First-principles data

We ran HISS on the Si_2O≡Si• center near the interface in model 2 of HfO2/SiO2 on Si(001) (0.5 Å into the Si from interface 1, the upper (001) face of Si against SiO2, total charge 0, reaction: Si• + HCl → Si-Cl + H) (remark: one path at one site in one model; not checked against measurements) and found that its initial-state energy, E_IS, with the lone neutral dangling bond and HCl in the gas phase as the energy zero is -0.03 eV, its saddle-point energy relative to the neutral dangling bond and HCl at infinite separation is 0.65 eV, its final-state energy on the reaction path, measured from the unreacted neutral dangling bond and isolated HCl is 0.01 eV and its reaction energy at infinite separation of reactants and products is -0.04 eV.